Computed values

Crystal, Symmetry, System, Method, Result
NiPtCoMn, Pmmm, -1.5% biaxial strain in the (001) plane, DFT-r2SCAN, lowest optical phonon at the zone centre (negative if imaginary) 148.0 cm⁻¹
ScIrGa2, Cmcm, +3% uniaxial strain along [010], PET-OMat-S (machine-learned potential), lowest optical phonon at the zone centre (negative if imaginary) 62.40 cm⁻¹
CdBe3S3Se, Pmm2, "+3% uniaxial strain along [100], other dimensions held", DFT (LDA), lowest optical phonon at the zone centre (negative if imaginary) 70.99 cm⁻¹
CsRbSn2O3, R-3m, at 6 GPa, DFT-r2SCAN, lowest optical phonon at the zone centre (negative if imaginary) 78.91 cm⁻¹
GaAg2SrSi, I4mm, -, DFT-HSE06, lowest optical phonon at the zone centre (negative if imaginary) 65.40 cm⁻¹
Cu2Pt3Sr, P6/mmm, -, DFT-HSE06, lowest optical phonon at the zone centre (negative if imaginary) 66.38 cm⁻¹
VW3CN, Imm2, -1.5% biaxial strain in the (010) plane, DFT-PBEsol, lowest optical phonon at the zone centre (negative if imaginary) 124.0 cm⁻¹
Sn2ZrHf3, P-4m2, -, DFT-HSE06, lowest optical phonon at the zone centre (negative if imaginary) 62.33 cm⁻¹
rhombohedral FeBiO3, R3c, "-3% biaxial strain in the (0001) plane, other dimensions held", DFT-PBEsol, lowest optical phonon at the zone centre (negative if imaginary) 104.4 cm⁻¹
GaInLi2Te4, I-4, at 8 GPa, DFT-r2SCAN, lowest optical phonon at the zone centre (negative if imaginary) 25.82 cm⁻¹; mean electronic relative permittivity 7.027; long-wavelength refractive index (mean over directions) 2.651; birefringence (extraordinary less ordinary index) 0.034
NbSr2O4, I4/mmm, on the lattice of Ba2NbO4, DFT-HSE06, lowest optical phonon at the zone centre (negative if imaginary) 47.33 cm⁻¹
MoTiGe2Si2, Amm2, -, CHGNet 0.3.0 (machine-learned potential), lowest optical phonon at the zone centre (negative if imaginary) -48.85 cm⁻¹
LiH2I, Pmmn, -, rVV10, lowest optical phonon at the zone centre (negative if imaginary) -187.8 cm⁻¹
LiO2Cl, Cmcm, at 2 GPa, BEEF-vdW, lowest optical phonon at the zone centre (negative if imaginary) 53.65 cm⁻¹
TiS2, P42/mnm, -, DFT (LDA), lowest optical phonon at the zone centre (negative if imaginary) 51.65 cm⁻¹
GaNiRuZr, F-43m, -, BEEF-vdW, lowest optical phonon at the zone centre (negative if imaginary) 156.9 cm⁻¹